Task: estimate the r2SCAN+rVV10 result for interstitial H near the h-BN/monolayer WSe<sub>2</sub> interface (3.3 Å into the h-BN from interface 2, bonded to 1 N at charge +1, bonded to 2 B at charge -1) (remark: one site in one model; a metastable level in HSE06; includes a wider rearrangement of the stack; not converged with the cell's size; the same calculation in HSE06 missed its lab check).
Answer: trap level E<sub>t</sub>(0/-1) measured from E<sub>V</sub> of the WSe<sub>2</sub> monolayer 0.50 eV

Q: What does r2SCAN+rVV10 give for interstitial H near the interface of amorphous Al2O3 on monolayer WSe2 (0.4 Å into the monolayer WSe2 from interface 2, bonded to 1 O at charge +1, bonded to 1 Al at charge -1) (remark: one site in one model; includes a wider rearrangement of the stack; not converged with the cell's size; its depth differs with its charge; the same calculation in HSE06 missed its lab check)?
A: The trap level E<sub>t</sub>(+1/-1) measured from E<sub>V</sub> of the WSe<sub>2</sub> monolayer is 1.23 eV.

Task: estimate the HSE06+D3(BJ) result for the H interstitial near the amorphous HfO<sub>2</sub>/monolayer WSe<sub>2</sub> interface (distance to interface 1 = 5.3 Å, in a-HfO<sub>2</sub>, CN(O) = 1 at q = +1, CN(Hf) = 3 at q = -1) (remark: one site in one model; its depth differs with its charge; this method missed its lab check).
Answer: trap level E<sub>t</sub>(+1/-1) measured from E<sub>V</sub> of the WSe<sub>2</sub> monolayer 1.51 eV, (+1/-1) thermodynamic charge transition level referenced to the conduction-band minimum of monolayer WSe<sub>2</sub>, positive downward 0.24 eV, (+1/-1) charge transition level above the VBM of amorphous HfO<sub>2</sub> 3.85 eV and conduction band minimum of amorphous HfO<sub>2</sub> minus the (+1/-1) charge transition level 1.70 eV